DFT results

Calculations on P$_{S}$ in shandite Rh$_3$S$_2$Sn$_2$ (sublattice concentration 1/8) with r2SCAN yield a substitution energy of 0.1 eV. Calculations on Ge$_{N}$ (site 1 of 2) in β-trisilicon tetranitride (sublattice concentration 1/16) with PBEsol (remark: doubtful) yield a substitution energy of 6.9 eV. Calculations on Br$_{Se}$ in hafnium(IV) selenide in P$\bar{3}$m1, trigonal (-3% biaxial strain in the (0001) plane, 1/18 doping) with PBE+D3(BJ) yield a substitution energy of -0.4 eV. With PBEsol+D3, we obtain for Ge$_{In}$ in a sheet of Ga$_3$InSe$_4$ (sublattice concentration 1/4) (remark: doubtful: it includes the strain energy of another functional's geometry) a substitution energy of 1.3 eV. With MACE-MPA-0 (machine-learned potential), we obtain for Nb substituting for W in WSBr in F-43m (1 in 8) a substitution energy of -1.4 eV. With PBE, we obtain for In$_{Ge}$ (site 2 of 2) in GeN$_4$Si$_2$ in Pm, monoclinic (sublattice concentration 1/4) (remark: doubtful: it includes the strain energy of another functional's geometry) a substitution energy of 3.6 eV. Calculations on O$_{N}$ in h-scandium(III) nitride (sublattice concentration 1/16) with SevenNet-l3i5 (machine-learned potential) yield a substitution energy of -3.2 eV. With PET-OMat-S+D3(BJ) (machine-learned potential), we obtain for Cd$_{In}$ in AlInN$_2$ in Pmc2$_1$, orthorhombic ((001) biaxial strain ε$_∥$ = +0.8% (ordered-cell indexing), 1 of 8 sublattice sites) a substitution energy of 1.7 eV. Calculations on Re substituting for W (site 3 of 3) in W3MoSSe7 in P3m1 (1 in 9) with PET-OMat-S (machine-learned potential) (remark: doubtful: it includes the strain energy of another functional's geometry) yield a substitution energy of 1.0 eV. Calculations on Al$_{Sn}$ (next to 4 Ge) in CGe$_2$Sn$_3$ in P3m1, trigonal (sublattice concentration 1/12) with optB88-vdW (remark: doubtful: it includes the strain energy of another functional's geometry) yield a substitution energy of -0.5 eV. Calculations on As$_{C}$ (site 2 of 2) in CGeSi$_2$ in P3m1, trigonal (sublattice concentration 1/8) with PW91 (remark: doubtful: it includes the strain energy of another functional's geometry) yield a substitution energy of -0.7 eV. With PET-OMat-S (machine-learned potential), we obtain for Zn$_{Pt}$ in orthorhombic platinum monosilicide in Pnma, orthorhombic (sublattice concentration 1/16) a substitution energy of 2.1 eV. With LDA, we obtain for Ga substituting for Al in B2 IrAl in Pm-3m (1 in 16) (remark: doubtful: it includes the strain energy of another functional's geometry) a substitution energy of 1.1 eV. With MACE-MPA-0 (machine-learned potential), we obtain for Br substituting for Se in a sheet of Al2SeS (1 in 9) a substitution energy of 0.4 eV. Calculations on Pb$_{Zr}$ (next to 6 N) in CN$_2$Zr$_3$ in P$\bar{3}$m1, trigonal (sublattice concentration 1/12) with PBEsol yield a substitution energy of 6.7 eV. Calculations on Sn$_{Hf}$ (site 2 of 2) in Hf$_2$Se$_3$Te$_3$Zr in P3m1, trigonal (sublattice concentration 1/8) with r2SCAN (remark: doubtful: it includes the strain energy of another functional's geometry) yield a substitution energy of 3.1 eV.